First-principles data

PBEsol predicts that the (001) surface of Cr2Hf2C3 (C2/m) (4.8 Å film) has a surface energy γ of 2.53 J/m2.
PBEsol+D3(BJ) gives the RbLiBr₂(100) surface (P4/nmm) (d_slab = 10.0 Å) (remark: doubtful: it includes the strain energy of another functional's geometry) a surface energy γ of 0.38 J/m2.
r²SCAN gives the TlAt(001) surface (Fm3̄m) (d_slab = 3.5 Å) a surface energy γ of 0.14 J/m2.
LDA predicts that the Pt₂Sn₃(101̄1) surface (R3̄c) (d_slab = 11.1 Å) (remark: doubtful: it includes the strain energy of another functional's geometry) has a surface energy γ of 1.28 J/m2.
PBEsol predicts that the CaLaO₄(010) surface (Cm) (d_slab = 6.0 Å) has a surface energy γ of 0.79 J/m2.
r²SCAN predicts that the (10-10) surface of CrRu2 (P63/mmc) (3.6 Å film) (remark: doubtful: it includes the strain energy of another functional's geometry) has a surface energy γ of 2.93 J/m2.
PBEsol predicts that the HfZrCS(112̄0) surface (R3m) (d_slab = 8.4 Å) has a surface energy γ of 2.57 J/m2.
r²SCAN predicts that the (10-10) surface of CaAg2In (P63/mmc) (4.1 Å film) has a surface energy γ of 0.95 J/m2.
vdW-DF gives the Hf₂NiCu₃Al₂(112̄0) surface (P3m1) (d_slab = 10.4 Å) (remark: doubtful: it includes the strain energy of another functional's geometry) a surface energy γ of 1.91 J/m2.
MEAM (force field) gives the η-TiNi₃(0001) surface (P6₃/mmc) (d_slab = 18.5 Å) a surface energy γ of 2.10 J/m2.
PET-OMat-S (machine-learned potential) predicts that the (001) surface of ZrMoGe (Pnma) (12.4 Å film) has a surface energy γ of 2.06 J/m2.
PET-OMat-S (machine-learned potential) predicts that the BaRu₂Ge₂(010) surface (Fddd) (d_slab = 7.9 Å) has a surface energy γ of 1.26 J/m2.
r²SCAN gives the Ta₄Ir(100) surface (I4/m) (d_slab = 3.6 Å) a surface energy γ of 2.80 J/m2.
HSE06 gives the (100) surface of RuPd2NiGe2 (P42/nmc) (3.7 Å film) (remark: doubtful: it includes the strain energy of another functional's geometry) a surface energy γ of 1.49 J/m2.
PET-OMAD-S (machine-learned potential) predicts that the (11-20) surface of Y4SeS2 (R-3m) (5.8 Å film) has a surface energy γ of 1.06 J/m2.
SG4 gives the Sc₃RhGaAl₂Sn₂(010) surface (Amm2) (d_slab = 12.0 Å) (remark: doubtful: it includes the strain energy of another functional's geometry) a surface energy γ of 1.24 J/m2.
HSE06 predicts that the FrRhF₆(112̄0) surface (R3̄) (d_slab = 12.0 Å) (remark: doubtful: the cell isn't fully relaxed) has a surface energy γ of 0.06 J/m2.
mBEEF predicts that the CrB-type YGe(110) surface (Cmcm) (d_slab = 15.8 Å) (remark: doubtful: it includes the strain energy of another functional's geometry) has a surface energy γ of 1.52 J/m2.
HSE06 gives the NaCaCoH₆(110) surface (F4̄3m) (d_slab = 4.9 Å) a surface energy γ of 0.54 J/m2.
r²SCAN gives the (100) surface of CaCu2O3 (Pmmn) (6.1 Å film) a surface energy γ of 0.91 J/m2.
MACE-MPA-0 (machine-learned potential) predicts that the Ti₅Nb₂(001) surface (C2/c) (d_slab = 10.7 Å) (remark: doubtful: the cells may differ in a second way, such as a distortion that only some of them made, so their differences needn't come from the stated change) has a surface energy γ of 1.93 J/m2.
PBEsol predicts that the MgHfZrAg(110) surface (P4mm) (d_slab = 11.1 Å) has a surface energy γ of 1.64 J/m2.
HSE06 predicts that the Cd₄ZnSe₅(112̄0) surface (R3m) (d_slab = 4.2 Å) has a surface energy γ of 0.24 J/m2.
r²SCAN gives the Hf₆ZnSn₂(101̄0) surface (P6̄2m) (d_slab = 19.8 Å) a surface energy γ of 1.94 J/m2.